DFT results

Formula	Symmetry	Case	Theory	Mean outward displacement of first-shell atoms from the defect site [angstrom]	max. displacement of host atoms [angstrom]
3R-CaSi2	-	neutral missing calcium atom, 48 atoms per supercell	DFT (r2SCAN)	-0.001	0.100
rhombohedral CuFeMn2O6	R3	neutral missing oxygen atom (3-fold site), 40 atoms per supercell	DFT (PBEsol)	0.107	0.188
ScAlN2	P3m1	neutral Sc-on-Al antisite, 36-atom cell	DFT (PBEsol)	0.132	0.177
Ba2ZrNbO6	P4/mmm	neutral O vacancy (next to 1 Nb and 1 Zr), 30-atom cell	DFT (PBE)	0.012	0.050
GaAlO3	R32	neutral Ga vacancy, 40-atom cell	DFT (PBE)	0.150	0.367
cubic Cd2Ta2O7	Fd-3m	neutral missing oxygen atom (4-fold site), 44 atoms per supercell	DFT (PBE)	-0.014	0.021
rhombohedral ScAlO3	R-3	neutral missing scandium atom, 40 atoms per supercell	DFT (LDA)	0.132	0.213
tetragonal Sr2MgWO6	I4/m	neutral missing magnesium atom, 40 atoms per supercell	DFT (LDA)	0.053	0.125
GeSiO4	C2221	neutral O vacancy (site 1 of 2), 24-atom cell	DFT (PBEsol)	-0.283	0.474
hexagonal InGa2N3	P63mc	neutral missing nitrogen atom (next to 3 Ga and 1 In), 36 atoms per supercell	DFT (PBE)	-0.029	0.288
trigonal NbVC	P3m1	neutral antisite vanadium on the niobium sublattice, 27 atoms per supercell	DFT (PBEsol)	-0.030	0.032
beta-Ge3N4	-	neutral missing nitrogen atom (site 1 of 2), 28 atoms per supercell	DFT (PBEsol)	-0.106	0.107
tetragonal AuIn2	P4/nmm	neutral missing indium atom (next to 1 Au and 12 In), 24 atoms per supercell	DFT (PBE)	-0.049	0.110
rhombohedral ZnGeN2	R-3m	neutral antisite germanium on the zinc sublattice, 28 atoms per supercell	DFT (PBE)	0.014	0.034
rhombohedral PbSnSTe	R3m	neutral missing lead atom, 28 atoms per supercell	DFT (PBEsol)	0.076	0.246
trigonal GaAl2N3	P3m1	neutral missing nitrogen atom (site 3 of 6), 48 atoms per supercell	DFT (PBE)	-0.065	0.091